LiBiP2O7 (space group #5) | r2SCAN meta-GGA | volume 12.2 Å³/atom